According to optPBE-vdW, V₃Cr [P4/mmm, no. 123] has a frequency of the lowest Γ-point optical mode (negative values denote imaginary frequencies) of 140.0 cm^-1.
At the HSE06 level, GdSnN [P4/nmm, no. 129] (external pressure of 1 GPa) shows an atomic volume of 22.4 Å3/atom.
At the r2SCAN+rVV10 level, WTe3Se8 [R-3m] (at 3 GPa) shows a density of states within about 0.4 eV of the Fermi energy of 0.362 states/eV per atom.
At the PET-OMAD-S (machine-learned potential) level, HfTiGe2Si2 [C2] shows a formation energy of -0.55 eV per atom.
At the r2SCAN+SOC level, TiMo₃C₂P₂ [P3m1, no. 156] shows a density of states within about 0.2 eV of the Fermi energy of 0.480 states/eV per atom.
According to PBEsol, lead(II) zirconate (PbZrO₃) [Imma, no. 74] has a frequency of the lowest Γ-point optical mode (negative values denote imaginary frequencies) of -57.18 cm^-1.
According to PET-OMAD-S (machine-learned potential), LaGe₅ [Immm, no. 71] has an atomic volume of 20.3 Å3/atom.
According to r2SCAN, MgRhCu₂ [I4̄m2, no. 119] has an atomic volume of 13.3 Å3/atom.
According to HSE06, ZrTa₂W₃ [P2/m, no. 10] (with the lattice vectors of TiTa₂W₃) has a calculated Eg of 0.00 eV.
According to TASK, CsKCd₂As₂ [P3̄m1, no. 164] has an electron band mass of 0.06 m0.
At the LAK level, Mg₂Sc₆C [Fm3̄m, no. 225] (with the lattice vectors of Mg₂Sc₆O) shows a density of states within about 0.2 eV of the Fermi energy of 0.837 states/eV per atom.
At the PET-OMat-S (machine-learned potential) level, TaNbCo₃Cu [R3m, no. 160] ((0001)-plane biaxial strain: +3%) shows a frequency of the lowest Γ-point optical mode (negative values denote imaginary frequencies) of -35.07 cm^-1.